Computed values

| Formula | Space group | Method | Result |
|---|---|---|---|
| TlC3H2Se | P-1, #2 | r²SCAN | effective electron mass along a direction 9° from [010] 0.29 mₑ; effective mass of electrons at an angle of 18° to [1−11] 1.4 mₑ; electron effective mass at 18° from the normal to the bc plane 3.4 mₑ |
| FeH2Cl2 | Cccm | r²SCAN+U+rVV10 | b-axis electron effective mass 17 mₑ |
| rubidium sodium plutonium oxide Rb2NaPu3O12 | R-3m, #166 | r²SCAN | ab-plane effective electron mass 1.4 mₑ |
| VP4O12 | P21 | r²SCAN+U | electron effective mass in a direction tilted 3 degrees from the a axis 11 mₑ |
| sodium indium chromium oxide Na2InCrO4 | P2/m, #10 | r²SCAN+U | electron effective mass in a direction tilted 2 degrees from the a axis 0.35 mₑ; b-axis electron effective mass 0.42 mₑ; electron effective mass m_e* at 2° from the (001) normal 0.50 mₑ |
| C32H30Ag2N4O8 | P-1 | r²SCAN+rVV10 | electron effective mass along a direction 2° from [001] 0.76 mₑ; electron effective mass in a direction tilted 10 degrees from the a axis 4.5 mₑ; effective electron mass at 9° to the b* axis 12 mₑ |
| rubidium lithium vanadium sulfide RbLi2VS4 | Ama2, #40 | r²SCAN+rVV10 | electron effective mass m_e* along the c direction 1.8 mₑ; m_e* along a 3.6 mₑ; b-axis electron effective mass 7.3 mₑ |
| lanthanum bismuth manganese oxide LaBiMn2O6 | Pmc2_1, #26 | r²SCAN+U | m_e* along a 0.47 mₑ; b-axis electron effective mass 3.2 mₑ; electron effective mass m_e* along the c direction 3.2 mₑ |